Compound	Symmetry	Case	Theory	Remark	Result
gas-phase dissociative electron attachment e⁻ + nBuSH → nBu + SH⁻	-	parent molecule: 1-butanethiol	B2GP-PLYP-D3(BJ)//ωB97X-D3(BJ)	not checked against measurements	thermodynamic energy threshold E<sub>thr</sub> at 0 K 0.87 eV
[MnCl(H<sub>2</sub>O)<sub>5</sub>]+ in water	-	octahedrally coordinated, sextet spin state	ωB97M-V/SMD//B3LYP-D4 with no outer waters	-	intrinsic atomic orbital (IAO) charge of the Mn atom 1.42 e; Knizia IAO charge on the ligated Cl atom -0.80 e; average net charge per water ligand from IAO population analysis 0.08 e; highest IAO charge on any H atom 0.431 e; electron spin population at the manganese centre 4.80
3C-silicon carbide	F-43m, cubic	Ba<sub>Si</sub>, q = +2, 4 unpaired spins	DFT-r2SCAN	-	isotropic on-site force constant of Ba 13.7 eV/Å²
amorphous Al<sub>2</sub>O<sub>3</sub> with 7.2 OH/nm²	-	full inhibitor layer of pyrrole (bound by pyrrole + OH* → C4H4N* + H2O), 1.11 nm² periodic slab, molecular surface concentration 2.7 nm⁻²	ωB97M-V//r2SCAN+rVV10	r2SCAN+rVV10 missed its lab check on layers' densities and losses; one patch of a glass that a learned potential made; sensitive to the site; the slab has a lower form; this layer may not form	average ΔE of reaction per molecule 0.10 eV; re-adsorption reaction energy of the least strongly bound molecule 0.14 eV
freestanding (011)-oriented ZrO<sub>2</sub> thin film 8 cation layers thick, cut from the ferroelectric orthorhombic Pca2_1 phase	-	[001] polar axis, adsorbate-free, equilibrium in-plane lattice, areas and face polarity taken before relaxation	LDA on r2SCAN+rVV10 geometries	not checked against measurements; the film left that phase as it relaxed, and what it became depends on the search	surface excess energy per unit area relative to the parent crystal, averaged over both sides 1.093 J m⁻²; energy difference E − E<sub>m</sub> (m: bulk monoclinic P21/c phase) 362.6 meV per cation; vacuum level of the positively polarized surface relative to the negatively polarized surface 0.00 eV
the gas-phase reaction SnMe2(NH2)2 → SnMe2(NH2) + NH2	-	-	CCSD(T)//PBE0-D3(BJ)	not checked against measurements	bond strength as the dissociation enthalpy at T = 298 K 318.3 kJ/mol
monoclinic hafnium oxide	-	Al<sub>Hf</sub>-F<sub>O</sub>, net charge 0, at the O lattice position having 3 Hf atoms 2.04 to 2.14 Å away	DFT-r2SCAN	-	q<sub>Bader</sub>(O) for one atom 5.1 Å from the defect center -1.34 e; q<sub>Bader</sub>(O) for one atom 5.3 Å from the defect center -1.30 e
gaseous RuCpMe(CO)2	-	name: dicarbonyl(cyclopentadienyl)(methyl)ruthenium	ωB97M-V without VV10//ωB97X-D3(BJ)	-	μ<sub>tot</sub> 3.14 D
SiMe3(NHSiMe3) adsorbed on TiN(111), with a full layer of O in the places of the next N	-	undissociated, 0.68 molecules/nm²	rev-vdW-DF2	an idealized termination; a bond of the surface opens	d<sub>min</sub>(N_ads-Ti_surf) 2.15 Å
peracetic acid oxidation of the Si-H bond of SiH<sub>3</sub>-H in water	-	one-step oxidation, [etchant] = 1 M, 3 extra explicit H2O	LC-ωPBE-D3(BJ)/SMD//B3LYP-D4	this method missed its lab check	Gibbs energy change ΔG for forming the prereaction complex from the separated reactants at 25 °C 22.0 kJ/mol; Gibbs energy of the transition state relative to the separated reactants (Si-O forms, H-O forms, Si-H breaks, O-O breaks and H transfer, 25 °C) 151.7 kJ/mol; product-complex free energy at 25 °C, referenced to the free reactants -400.3 kJ/mol
1T-Ta2CS2	P-3m1	r2SCAN structure	DFT-r2SCAN	without dispersion, so weakly bound layers or chains may lie too far apart	areal ballistic conductance for transport normal to the (0001) plane 0.0678 ×10¹⁵ S/m²; areal ballistic conductance for transport normal to the (10-10) plane 0.466 ×10¹⁵ S/m²; areal ballistic conductance for transport normal to the (11-20) plane 0.472 ×10¹⁵ S/m²; areal ballistic conductance for transport normal to the (10-11) plane 0.446 ×10¹⁵ S/m²
the gas-phase reaction Al(CH3CH(CH3)O)(CH3)2 → Al(CH3CH(CH3)O)(CH3) + CH3	-	-	ωB97M-V//PBE0-D3(BJ)	not checked against measurements	298 K enthalpy of reaction 356.7 kJ/mol